When SnGeO4 in Cmmm (+3% biaxial strain in the (001) plane) is calculated with rigid-ion Morse (force field), the lowest optical phonon at the zone centre (negative if imaginary) is 171.3 cm⁻¹.
When Ga4PN3 in P-43m is calculated with PET-MAD-S 1.6 (machine-learned potential), the lowest optical phonon at the zone centre (negative if imaginary) is 157.1 cm⁻¹.
We ran MACE-MPA-0 (machine-learned potential) on ordered Zr0.2Ti0.8N in R-3m, No. 166 and found that its lowest optical phonon at the zone centre (negative if imaginary) is 111.5 cm⁻¹.
When GeSi2 in P-3m1, No. 164 (-2% (0001) biaxial strain) is calculated with DFT (PBEsol), the lowest optical phonon at the zone centre (negative if imaginary) is 71.43 cm⁻¹.
When SnZnO2 in P4mm, No. 99 is calculated with optB88-vdW, the lowest optical phonon at the zone centre (negative if imaginary) is 160.9 cm⁻¹.
When ordered Sc0.5Al0.5N in C2/m, No. 12 (under uniaxial strain of -3% in the [001] direction, other dimensions fixed) is calculated with DFT (PBEsol), the lowest optical phonon at the zone centre (negative if imaginary) is 235.6 cm⁻¹ and the mean electronic relative permittivity is 8.094.
We ran PET-OMat-S (machine-learned potential) on Cd3PAs in Cmme, No. 67 and found that its lowest optical phonon at the zone centre (negative if imaginary) is -46.90 cm⁻¹.
We ran PET-OMAD-S (machine-learned potential) on ordered ZnS0.2Se0.6Te0.2 in Imm2, No. 44 and found that its lowest optical phonon at the zone centre (negative if imaginary) is 46.59 cm⁻¹.
We ran DFT (PBE) on SiO2 in P6322, No. 182 and found that its lowest optical phonon at the zone centre (negative if imaginary) is -43.28 cm⁻¹.
When Cs2PdCl4 in P4/mmm, No. 123 is calculated with DFT (PBEsol), the lowest optical phonon at the zone centre (negative if imaginary) is 53.50 cm⁻¹.
When CaMg2N2 in P-3m1, No. 164 is calculated with PBE+D3(BJ), the lowest optical phonon at the zone centre (negative if imaginary) is 190.8 cm⁻¹.
When NiCuAl2 in P3m1 is calculated with EAM (force field) (remark: doubtful: it relaxed to a cell whose proportions differ from the given one's by over 8%), the lowest optical phonon at the zone centre (negative if imaginary) is 85.07 cm⁻¹.
We ran vdW-DF-cx on CdZnSnO4 in Pmma, No. 51 and found that its lowest optical phonon at the zone centre (negative if imaginary) is -28.15 cm⁻¹.
We ran MACE-MPA-0 (machine-learned potential) on Pb2HfTiO6 in R3m and found that its lowest optical phonon at the zone centre (negative if imaginary) is -30.97 cm⁻¹.
We ran PET-MAD-S 1.6+D3(BJ) (machine-learned potential) on InTe in P63/mmc, No. 194 and found that its lowest optical phonon at the zone centre (negative if imaginary) is 16.26 cm⁻¹.
When InAl4Sb5 in R3m is calculated with MACE-MPA-0 (machine-learned potential), the lowest optical phonon at the zone centre (negative if imaginary) is 31.15 cm⁻¹.
When vacancy-ordered double perovskite Cs2SnCl6 is calculated with PET-OMAD-S (machine-learned potential), the lowest optical phonon at the zone centre (negative if imaginary) is 46.29 cm⁻¹.
We ran DFT (PBE) on TiSiC2 in P63mc, No. 186 (-1% (0001) biaxial strain) and found that its lowest optical phonon at the zone centre (negative if imaginary) is 94.74 cm⁻¹.
We ran DFT (PBEsol) on Na2CaOF2 in P4/mmm, No. 123 (-0.5% (001) biaxial strain) and found that its lowest optical phonon at the zone centre (negative if imaginary) is 107.1 cm⁻¹, its mean electronic relative permittivity is 2.315, its long-wavelength refractive index (mean over directions) is 1.521 and its birefringence (extraordinary less ordinary index) is 0.054.
When RuIr2Ni in P3m1, No. 156 is calculated with MACE-MPA-0 (machine-learned potential), the lowest optical phonon at the zone centre (negative if imaginary) is 84.38 cm⁻¹.
When WN2 in P63/mmc (+2.4% uniaxial strain along [0001]) is calculated with DFT (PBE), the lowest optical phonon at the zone centre (negative if imaginary) is 121.6 cm⁻¹, the mean electronic relative permittivity is 14.36 and the long-wavelength refractive index (mean over directions) is 3.790.
We ran MACE-MPA-0 (machine-learned potential) on TaIrO4 in P21/c and found that its lowest optical phonon at the zone centre (negative if imaginary) is -77.19 cm⁻¹.
When Ir2Si in P63/mmc, No. 194 (P = 5 GPa) is calculated with DFT-LDA, the lowest optical phonon at the zone centre (negative if imaginary) is -138.2 cm⁻¹.
We ran PET-MAD-S 1.6 (machine-learned potential) on Li3Sn2Bi2 in C2/m, No. 12 and found that its lowest optical phonon at the zone centre (negative if imaginary) is -88.67 cm⁻¹.
We ran DFT (PBEsol) on alpha-BeSO4 (ε_[110] = -1%, uniaxial) and found that its lowest optical phonon at the zone centre (negative if imaginary) is 171.2 cm⁻¹, its mean electronic relative permittivity is 2.427 and its long-wavelength refractive index (mean over directions) is 1.558.
We ran MACE-MPA-0 (machine-learned potential) on MnCoFe6 in Pmm2, No. 25 and found that its lowest optical phonon at the zone centre (negative if imaginary) is 91.60 cm⁻¹.
When CsRbSn2Cl6 in P4/mmm is calculated with PET-OMat-S (machine-learned potential), the lowest optical phonon at the zone centre (negative if imaginary) is -35.54 cm⁻¹.
We ran DFT-LDA on ordered InTe0.5Se0.5 in R3m, No. 160 and found that its lowest optical phonon at the zone centre (negative if imaginary) is 36.24 cm⁻¹.
We ran PET-OMat-S (machine-learned potential) on ScNbGa2 in P4/mmm and found that its lowest optical phonon at the zone centre (negative if imaginary) is 116.9 cm⁻¹.
When AlAs (+1% (001) biaxial strain) is calculated with WC, the lowest optical phonon at the zone centre (negative if imaginary) is 348.5 cm⁻¹.
When δ′-LiAl3 in Pm-3m (+1.5% uniaxial strain along [111]) is calculated with PBE+D3, the lowest optical phonon at the zone centre (negative if imaginary) is 212.0 cm⁻¹.
When B1 SrTe (ε_[111] = +2%, uniaxial) is calculated with DFT (PBE), the lowest optical phonon at the zone centre (negative if imaginary) is 108.2 cm⁻¹, the mean electronic relative permittivity is 5.923, the long-wavelength refractive index (mean over directions) is 2.434 and the birefringence (extraordinary less ordinary index) is 0.011. Measurements on unstrained SrTe (Fm-3m) find a refractive index of 2.408 (at 589 nm).